Simulation summary

compound; theory; remark; result
single Ru adatom on the Cu(100) surface alloy with 25 at.% Ag in the outermost layer; transition-state theory on PBEsol with r2SCAN+rVV10's prefactor; "not checked against measurements; the adatom is metastable, as it's lower once it enters or rearranges the surface; the added element's arrangement is assumed; the prefactor is assumed, and may be tenfold off"; "single-path rate of place exchange between adatom and surface atom at 25 °C 1.9e+07 s⁻¹; single-path rate of place exchange between adatom and surface atom at 100 °C 2.2e+08 s⁻¹; single-path rate of place exchange between adatom and surface atom at 250 °C 3.8e+09 s⁻¹; single-path rate of place exchange between adatom and surface atom at 400 °C 1.8e+10 s⁻¹"
Cu monomer on a monolayer of Au strained pseudomorphically to W(110); transition-state theory on r2SCAN+rVV10; "not checked against measurements; the added element's arrangement is assumed; the prefactor is assumed, and may be tenfold off"; "single-path rate of place exchange between adatom and surface atom at 25 °C 21 s⁻¹; single-path rate of place exchange between adatom and surface atom at 100 °C 3400 s⁻¹; single-path rate of place exchange between adatom and surface atom at 250 °C 1.1e+06 s⁻¹; single-path rate of place exchange between adatom and surface atom at 400 °C 2.9e+07 s⁻¹"
single Ru adatom on the Ta(110) surface alloy with 25 at.% Ni in the outermost layer; transition-state theory on PBEsol; "not checked against measurements; the added element's arrangement is assumed; the prefactor is assumed, and may be tenfold off; only a scale, as the barrier is under 3 kT"; single-path rate of place exchange between adatom and surface atom at 400 °C 1.7e+11 s⁻¹
single Cu adatom on the Mo(110) surface alloy with 25 at.% Si in the outermost layer; transition-state theory on PBEsol with r2SCAN+rVV10's prefactor; "not checked against measurements; the added element's arrangement is assumed; the prefactor is assumed, and may be tenfold off"; "single-path rate of place exchange between adatom and surface atom at 25 °C 0.030 s⁻¹; single-path rate of place exchange between adatom and surface atom at 100 °C 19 s⁻¹; single-path rate of place exchange between adatom and surface atom at 250 °C 31000 s⁻¹; single-path rate of place exchange between adatom and surface atom at 400 °C 1.8e+06 s⁻¹"